Simulation summary

rev-vdW-DF2 predicts that an ordered monolayer of the carboxylic acid C12H22O2 (R-COOH → RCOO* + ½ H2, R = undec-10-enyl) on clean Cu(111) (remark: not checked against measurements; a small difference, which magnifies errors) has a reaction energy per additional molecule as coverage goes from 3.64 to 4.55 nm⁻² (negative if favourable) of -1.4 eV and a reaction energy per additional molecule as coverage goes from 4.55 to 5.21 nm⁻² (negative if favourable) of -1.4 eV.